Computed values

| Compound | System | Functional | Remark | Result |
|---|---|---|---|---|
| bare ruthenium(0001) | reaction Si(nPr)(OMe)3 → C6H15O3Si* + H* (by C-H scission; Si(nPr)(OMe)3 = trimethoxy(propyl)silane), surface cell area 1.01 nm² | RPBE//r2SCAN+rVV10 | not checked against measurements | reaction energy from the separated reactants to the adsorbed products, with the surface annealed 0.58 eV |
| (2×1)-O/W(110) with 1/2 ML of O at 3-fold sites | reaction Hf(NEtMe)4 → C12H31HfN4* + H* (by C-H scission, on the surface's metal atoms; Hf(NEtMe)4 = tetrakis(ethylmethylamido)hafnium), surface cell area 1.13 nm² | RPBE//r2SCAN+rVV10 | not checked against measurements | reaction energy from the separated reactants to the adsorbed products, with the surface annealed 1.15 eV |
| CH3CH2O(a) → CH3CHO(a) + H(a) on the Cu(111) facet | - | rev-vdW-DF2 | not checked against measurements | reaction energy for separately adsorbed reactants and products 0.69 eV |
| MoO2(C2H5)Cl* + H* → MoO2Cl* + C2H6* step on the (110) surface of Mo | - | RPBE//rev-vdW-DF2 | this method puts whole depositions too far uphill | reaction energy for separately adsorbed reactants and products -0.09 eV |
| decomposition of adsorbed CH3CHCH2N(CH3)CH3 to adsorbed CH3CHCH2 and adsorbed N(CH3)2 on Al-terminated θ-CuAl2(001) | - | rev-vdW-DF2 | not checked against measurements | reaction energy for separately adsorbed reactants and products -0.30 eV |
| the reaction CHCHCHCCHO* + O* → CCHCHCCHO* + OH* on Ir(111) | - | r2SCAN+rVV10//rev-vdW-DF2 | not checked against measurements | reaction energy for separately adsorbed reactants and products 0.21 eV |
| reaction SiH2OC(CH3)(CHC(CH3)(O))* → SiHOC(CH3)(CHC(CH3)(O))* + H* on Ni/Si-terminated NiSi(010) (axes b < a < c) | - | rev-vdW-DF2 | not checked against measurements | reaction energy for separately adsorbed reactants and products 0.05 eV |
| Al(C2H5)2I(a) → Al(C2H5)I(a) + C2H5(a) at the Al-terminated Al3Ta(110) surface | - | rev-vdW-DF2 | this method puts whole depositions too far uphill | reaction energy for separately adsorbed reactants and products 0.21 eV |
| *Al(Me-amd)Cl → *AlCl + *Me-amd on Al3Sc(111) (Al/Sc termination) | Me-amd: N,N'-dimethylacetamidinate | RPBE//rev-vdW-DF2 | this method puts whole depositions too far uphill | reaction energy for separately adsorbed reactants and products 0.69 eV |
| surface reaction HfNBr2_ads → HfBr2_ads + N_ads on HfN(100) terminated by both Hf and N atoms | - | r2SCAN+rVV10//rev-vdW-DF2 | this method puts whole depositions too far uphill; the program warned about an electronic state | reaction energy for separately adsorbed reactants and products 2.37 eV |
| the reaction Ti(NH2)CpCl2* → Ti(NH2)CpCl* + Cl* on N/Ti-terminated TiN(100) | - | optB88-vdW//rev-vdW-DF2 | this method puts whole depositions too far uphill | reaction energy for separately adsorbed reactants and products -0.18 eV |
| bare Si(100), with buckled dimers (p(2×2)) | reaction HfCl3* → HfCl2* + Cl* (further dissociation; following HfCl4 → HfCl3* + Cl*; the grafted Hf is bonded to two Si of the surface), 1.18 nm² cell | r2SCAN+rVV10 | not checked against measurements | reaction energy (ΔE_rxn) -0.21 eV; reaction energy to the product at the most stable site found -0.36 eV |